Calculations on an In atom (bonded to 6 O; 3.77 Å from the defect) at an O vacancy (charge 0; the missing O was bonded to 3 In; nearest metals In at 1.8 Å, In at 1.9 Å, In at 2.4 Å, Zn at 3.0 Å and In at 3.8 Å) in amorphous InZnO_x (In/Zn = 5/1) with HSE06 on r2SCAN geometries (remark: such values missed their lab check, which had only other elements; a learned potential made the glass; the sign means little, as η is near 1) yield a ¹¹⁵In NMR quadrupolar coupling parameter C_Q of 128 MHz.
With r2SCAN+rVV10, we obtain for a C atom (in C4H13N2OTi; bonded to 3 H and N; one of 4 alike) of the adsorbed product of the step O-Ti(NMe2)3* + H2O → O-Ti(NMe2)2(OH)* + HNMe2 (earlier: Ti(NMe2)4 binds at O-H and loses NMe2 as HNMe2) on hydroxylated hexagonal La2O3(0001) (10.0 OH/nm²) (coverage 0.83 × 10¹⁴ cm⁻²) (remark: one of several forms of this termination; the surface is metastable, as it has a lower form; the product may have lower forms) a minimum bond distance r_min(C–H) of 1.09 angstrom, a maximum C–H bond length of 1.11 angstrom, a C–N bond length of 1.44 angstrom and a vertical distance above the highest heavy atom of the adsorbate-free surface of 4.0 angstrom.
With r2SCAN+rVV10, we obtain for the band of the symmetric C-H stretch of CH2 bonded to C and Ru (2 modes per cell) at the reacting site after the step Ru(dmbd)(CO)3 → Ru(dmbd)(CO)2* + CO (dmbd = 2,3-dimethylbutadiene) on hydroxylated α-Al2O3(0001), with 15.3 bridging OH per nm² (1.4 nm² cell) (remark: the product may have lower forms) a mean bond length ⟨r⟩ of the stretching bonds of 1.089 angstrom and a Cartesian force constant of the bonded pair projected onto the bond axis of 31.2 eV/Å².
With RPBE, we obtain for ruthenium at the coincidence-site-lattice interface between copper (111) and tantalum-terminated rock-salt TaN(111) (areal solute density 1/0.72 nm⁻², commensurate 13:9 surface cells, θ = 13.9°, ε(TaN) = -2.3%, -2.3%) (remark: not checked against measurements; an idealized interface, with no sites tried inside the TaN; the partner has distorted) a lowest segregation energy, referenced to a substitutional site in bulk Cu (negative values favour segregation) of -0.79 eV.
Calculations on Ca on Hf's site next to Nb on Hf's site in monoclinic HfO2 (P21/c) (charge 0, spin 1/2, about C1 symmetry, nucleus: Ca with 7 O at 2.21 to 2.40 Å, part of the defect, 2.27 Å from the atom with the most spin) with HSE06 (remark: this charge is never the stable one; the isotropic part lacks core polarization) yield a principal ⁴³Ca hyperfine coupling smallest in magnitude of 0.05 MHz, a principal ⁴³Ca hyperfine coupling of middle magnitude of 1.49 MHz and a largest-magnitude principal value of the ⁴³Ca hyperfine tensor of 1.55 MHz.
With r2SCAN+rVV10, we obtain for Ta(NtBu)(NEt2)3 adsorbed on bare rutile TiO2(110) (intact molecule, surface coverage 0.65 nm^-2) (remark: at best metastable, as a reacted form is lower in r2SCAN+rVV10) a shortest bond from adsorbate H to surface Ti of 2.27 angstrom, a largest Δr(Ta–N) upon adsorption of 0.045 angstrom, a largest Δr(C–H) upon adsorption of 0.029 angstrom and a largest Δr(C–N) upon adsorption of -0.018 angstrom.
With r2SCAN+rVV10, we obtain for the reaction Zn-O + CH3OH → Zn-OCH3 + H-O of one molecule with one Zn-O bond in amorphous phase of InGaZnO4 (single representative site, bond length 1.95 Å, nearest neighbors 4 O for the attacked Zn and 2 Zn and 2 In for the leaving O, whose other bonds lie at 93°, 93° and 127° to the breaking bond) (remark: a learned potential made the glass; other bonds change too; the molecule falls apart with no barrier; the attacked bond doesn't fully break; includes a lasting rearrangement of the glass) a zero-point energy correction to the reaction energy (relative to the free gas and the empty glass) of 0.11 eV.
With ωB97M-V/SMD//B3LYP-D4, we obtain for the first transition state in the aqueous cleavage of the Si-N bond of Si(NHSiH3)2F-NHSiH3 (a cluster model of silicon nitride) by water (helped by acetic acid) (3 further explicit waters, etchant at 1 mol/L, associative path; at this point: Si-O forms) a WBI of the Si–N bond to the leaving group of 0.73, an IAO net charge q(Si) of the central atom of 1.83 e, an IAO charge on the leaving N of -1.16 e and a WBI of the forming Si–O bond of 0.10.
With HSE06-D3(BJ)//r2SCAN+rVV10, we obtain for the etch step (*N)SiF3 + HF(g) + H2O(g) → *NH + H2O(g) + SiF4(g) (HF breaking the last Si-N back bond, with H2O as the proton's relay; once the site has reacted with 2 HF) on amorphous Si3N4 with 4.3 NH2 and 4.3 NH per nm² (at the Si that starts bonded to F at 1.57, F at 1.58, F at 1.59 and N at 1.68 Å, whose 1.68 Å bond breaks, 1.16 nm² cell) (remark: one patch of a glass that a learned potential made; one site of one small amorphous model; the reference surface relaxed to a lower form; the surface is metastable, as it has a lower form) a theoretical E_g of the thin slab before reaction, surface states included of 4.86 eV, an energy of the highest occupied state of the initial slab, referenced to vacuum of -5.76 eV and a slab LUMO energy vs. vacuum before the reaction step of -0.90 eV.
With PBEsol ΔSCF on r2SCAN+rVV10 geometries, we obtain for a C atom (bonded to H, 2 C and Ru; one of 4 alike) of intact adsorbed tricarbonyl(1,3-cyclohexadiene)ruthenium on pristine cobalt (0001) substrate (coverage 1.19 × 10¹⁴ cm⁻²) (remark: its lab check passed, but had no case like this) a binding energy of the C 1s photoemission line (zero at the Fermi level, calibrated using one measured line) of 284.13 eV.
Calculations on the aqueous equilibrium [Fe(C4H4O6)(H2O)3] + 2 H2O ⇌ [Fe(C4H4O6)(OH)(H2O)4]⁻ + H⁺ (ligand, in any protonation state: L-tartrate) with PBE0-D3(BJ)/SMD//B3LYP-D4 with 12 explicit outer waters (remark: the same calculation in ωB97M-V/SMD missed its lab check; the method's mean absolute error on like measurements is 2.2 log units) yield a pK_a at 25 °C of 10.2.
With ωB97M-V//ωB97X-D3(BJ), we obtain for the product complex of the gas-phase protolysis Ru(CH2CHCH2)2(cod) + HCl → Ru(CH2CHCH2)(cod)Cl + CH3CHCH2 (singlet; cod: 1,5-cyclooctadiene) (remark: not checked against measurements) an enthalpy at 298 K with respect to the infinitely separated reactants of -74.3 kJ/mol.